DFT results

single K atom on unsupported 1H-phase WSe2 monolayer with a W vacancy and three of the Se atoms bonded to it also missing, cut from the upper face by r2SCAN+rVV10 (remark: this method missed its lab check) -> binding energy (at its deepest site, against the free atom, positive if bound) 2.70 eV, energy relative to the free atom (at the transition state for passing through) -0.16 eV, energy relative to bulk K (at its deepest site) -1.78 eV, energy relative to bulk K (at the transition state for passing through) 0.76 eV, energy relative to an adatom on the pristine sheet (at its deepest site) -1.48 eV, energy relative to an adatom on the pristine sheet (at the transition state for passing through) 1.06 eV
amorphous InGaZnO4 quenched at 270 K/ps, O atom (bonded to 2 Ga and 2 Zn; to 2 Ga and 1 Zn without the defect; 2.74 Å from the defect) at interstitial H (charge -1; as H on metal; nearest metals Ga at 1.6 Å, Zn at 3.0 Å, In at 3.0 Å, Zn at 3.1 Å and Ga at 3.2 Å) by r2SCAN (remark: not checked against measurements; a learned potential made the glass; usually not the lowest form at this charge; includes a lasting rearrangement of the glass; without the cell's charged background, about 0.2 eV higher per unit of positive charge; with the core hole its sign may differ) -> initial-state O 1s binding-energy shift (relative to its element's mean in the defect-free film) 0.42 eV, initial-state O 1s binding-energy shift (relative to the same atom without the defect) -0.01 eV
bare amorphous HfO2, reaction BuSH → SBu* + H* (by S-H scission; BuSH = butanethiol), 1.19 nm² cell by r2SCAN+rVV10 (remark: not checked against measurements; one patch of a glass that a learned potential made) -> reaction energy (from the separated reactants to the adsorbed products, with the surface annealed) -2.28 eV
gas-phase reaction YCl2(OMe) → YCl2 + OMe by a collision-limit estimate on CCSD(T)//PBE0-D3(BJ) (remark: not checked against measurements) -> log10 of an upper bound on the high-pressure rate constant in s⁻¹ (200 °C) -37.4, log10 of an upper bound on the high-pressure rate constant in s⁻¹ (300 °C) -27.8, log10 of an upper bound on the high-pressure rate constant in s⁻¹ (400 °C) -21.1
*CH2NH → *CH2N + *H on RuAl(100) (Al-terminated) by RPBE//rev-vdW-DF2 (remark: not checked against measurements) -> reaction energy (each species adsorbed separately) 0.16 eV
otherwise H-covered Si(001)-2×1 with rebonded SB steps, reaction BH3(g) → BH2* + H* (dissociative adsorption) at two neighbouring rebonded atoms at a step's foot (bare Ge and bare Ge), 4.73 nm² cell by r2SCAN+rVV10 -> zero-point correction to the reaction energy (from the separated reactants to the product) 0.07 eV
gas-phase reaction Li(C5Me5) → Li + C5Me5 by a collision-limit estimate on PBE0-D3(BJ) (remark: not checked against measurements) -> log10 of an upper bound on the high-pressure rate constant in s⁻¹ (200 °C) -14.0, log10 of an upper bound on the high-pressure rate constant in s⁻¹ (300 °C) -8.4, log10 of an upper bound on the high-pressure rate constant in s⁻¹ (400 °C) -4.5
In3AlAs4 (space group P-43m), Na replacing Al, alloy with an ordered atomic arrangement by DD-RSH-CAM (remark: spin-orbit coupling matters here, and is left out; may be too deep; not converged with the cell's size; a charge may not be stable) -> transition level above valence band (0/-1) 0.39 eV, transition level below conduction band (0/-1) 0.76 eV, transition level above valence band (-1/-2) 0.55 eV, transition level below conduction band (-1/-2) 0.60 eV
α-cristobalite SiO2(101) surface with 4.9 single silanol groups per nm², C atom (in CH4Cl2HfN; bonded to 3 H and N) of the adsorbed product of the step O-HfCl3* + MeNH2 → O-HfCl2(NHMe)* + HCl (earlier: HfCl4 binds at O-H and loses Cl as HCl), areal coverage of 0.61 per square nanometer by r2SCAN+rVV10 (remark: the product may have lower forms) -> bond length C-H 1.09 Å, bond length C-N 1.47 Å, height above the adsorbate-free surface's top heavy atom 1.2 Å
amorphous indium gallium zinc oxide with an atomic ratio of In:Ga:Zn = 1:4:1, O atom (bonded to 2 Ga and 1 Zn at 1.81 to 1.88 Å), pristine, quenched model 1 by r2SCAN with semicore states (remark: such values missed their lab check; a learned potential made the glass) -> quadrupole coupling C_Q of ¹⁷O 4.85 MHz
amorphous indium gallium zinc oxide with an atomic ratio of In:Ga:Zn = 3:1:1, O atom (neighbours Ga at 1.88 Å (which has 4 O), In at 2.10 Å (4 O), In at 2.12 Å (5 O); 2.56 Å from the defect) at an O vacancy (charge +2; the missing O was bonded to 3 In; nearest metals In at 2.6 Å, In at 2.6 Å, In at 2.7 Å, In at 3.1 Å and In at 3.5 Å) by r2SCAN with half a core hole (remark: such values missed their lab check; a learned potential made the glass) -> shift of the onset of the O K-edge absorption (relative to the same atom without the defect) -0.21 eV, shift of the centroid of the O K-edge absorption (relative to the same atom without the defect) -0.26 eV
gaseous NtBu, name: tert-butylnitrene by ωB97X-D3(BJ) -> zero-point energy 3.357 eV
amorphous indium gallium zinc oxide with an atomic ratio of In:Ga:Zn = 5:1:3, O atom (neighbours Zn at 1.89 Å (which has 3 O), In at 2.18 Å (5 O), In at 2.27 Å (5 O), In at 2.27 Å (5 O); 2.61 Å from the defect) at an O vacancy (charge +2; the missing O was bonded to 2 In and 2 Zn; nearest metals Zn at 2.3 Å, In at 2.6 Å, Zn at 2.8 Å, In at 2.8 Å and Ga at 3.1 Å) by r2SCAN with a full core hole (remark: such values missed their lab check; a learned potential made the glass; includes a lasting rearrangement of the glass) -> shift of the onset of the O K-edge absorption (relative to the same atom without the defect) 0.05 eV, shift of the centroid of the O K-edge absorption (relative to the same atom without the defect) -0.08 eV
Co(0001) with a single adatom, reaction Co(tfac)* → Co(tfac)(g) (tfac = trifluoroacetylacetonate) at the added Co atom (originally bonded to 3 Co), periodic surface cell, 1.31 nm² in area by RPBE//r2SCAN+rVV10 (remark: not checked against measurements) -> desorption energy of the etch product 0.87 eV
Cu, Ag at a substitutional site by PBEsol (remark: this method missed its lab check) -> change in formation energy at a hydrostatic volume change of -1.5% 94 meV, change in formation energy at a hydrostatic volume change of +1.5% -90 meV, change in formation energy at -2% biaxial strain in the (111) plane 171 meV, change in formation energy at +2% biaxial strain in the (111) plane -144 meV, change in formation energy at -1% strain under uniaxial stress along [100] 11 meV, change in formation energy at +1% strain under uniaxial stress along [100] -10 meV
amorphous indium gallium zinc oxide with an atomic ratio of In:Ga:Zn = 5:1:6, O atom (of a hydroxyl; neighbours Zn at 2.01 Å (which has 4 O), In at 2.17 Å (5 O), Zn at 2.32 Å (5 O); H at 0.990 Å; 0.99 Å from the defect) at interstitial H (charge +1; as a hydroxyl; nearest metals Zn at 2.4 Å, Zn at 2.4 Å, In at 2.5 Å, Zn at 2.8 Å and In at 2.9 Å), 1 eV line broadening, absolute energy scale set by the measured peak of ZnO by LAK with a full core hole on r2SCAN geometries (remark: not checked against measurements; a learned potential made the glass) -> peak cross-section of the O K-edge absorption (1st of 3 peaks) 1.06 Mb, peak cross-section of the O K-edge absorption (2nd of 3 peaks) 1.02 Mb, peak cross-section of the O K-edge absorption (3rd of 3 peaks) 0.42 Mb
bixbyite In2O3(111) with a bridging hydroxyl coverage of 3.4 OH/nm², reaction OH* + MeSO3H → O3SMe* + H2O (surface group's replacement), slab model with a 1.78 nm² lateral cell by HSE06-D3(BJ)//r2SCAN+rVV10 (remark: not checked against measurements) -> reaction energy (from the separated reactants to the separated products, at the best site found) -1.93 eV
bare TiN(100), reaction Ru(dmbd)(CO)3 → Ru(dmbd)(CO)2* + CO* (Ru(dmbd)(CO)3 = tricarbonyl(2,3-dimethylbutadiene)ruthenium) at a full inhibitor layer of trimethoxy(propyl)silane (bound by Si(nPr)(OMe)3 → SiC5H13O2* + CH3O*; 1.7 per nm²), 1.78 nm² cell by r2SCAN+rVV10 (remark: not checked against measurements; an unconfirmed saddle; its electronic state is in doubt) -> activation barrier (from the adsorbed state) 1.53 eV
amorphous indium gallium zinc oxide with an atomic ratio of In:Ga:Zn = 1:3:2, O atom (bonded to 1 In, 1 Ga and 1 Zn; to 1 In, 1 Ga and 2 Zn without the defect; 3.18 Å from the defect) at an O vacancy (charge 0; the missing O was bonded to 2 In and 1 Ga; nearest metals Ga at 1.6 Å, In at 1.7 Å, In at 2.2 Å, Zn at 2.7 Å and Ga at 2.7 Å) by r2SCAN (remark: not checked against measurements; a learned potential made the glass; with the core hole its sign may differ) -> initial-state O 1s binding-energy shift (relative to its element's mean in the defect-free film) 0.00 eV, initial-state O 1s binding-energy shift (relative to the same atom without the defect) -0.26 eV
bare Ir(111) substrate, ordered monolayer of the thiol C8H18S (R-SH → RS* + ½ H2, R = octyl), 5.24 molecules/nm², 1 per cell by BEEF-vdW on rev-vdW-DF2 geometries (remark: not checked against measurements; a thicker slab probably binds a little more strongly) -> reaction energy per molecule (from the uncoated surface and the gas, negative if favourable) -1.79 eV
nitrogen substituting for oxygen in amorphous indium gallium oxide with In:Ga = 3:1, O site with Ga–O = 1.95 Å and In–O = 2.14, 2.26, 2.45 Å before defect formation by HSE06 (remark: a learned potential made the glass; not checked against measurements, and a related check on crystals missed; one site in one model) -> transition level above valence band (+1/-1) 1.63 eV
Si, Nb interstitial, total magnetic moment 2 μB for q = +1 and 1 μB for q = 0 by DD-r2SCAN (remark: from an extrapolated curve; such barriers missed their lab check, and real ones can be far lower) -> classical capture barrier from the configuration-coordinate curves (electron capture at charge +1) 0.95 eV, classical capture barrier from the configuration-coordinate curves (hole capture at charge 0) 0.91 eV
an extra Ca atom in organosilicate glass (SiCOH) with one methyl group to each Si, charge +2, mean over cells' lowest sites by r2SCAN (remark: the glass is a bond-switching model) -> Bader charge of Ca 1.67 e, net spin moment 0 μB
gas-phase dissociative electron attachment e⁻ + MoCl(PMe3) → Mo(PMe3)⁻ + Cl by CCSD(T)//ωB97X-D3(BJ) (remark: not checked against measurements) -> thermochemical threshold energy at 0 K 4.73 eV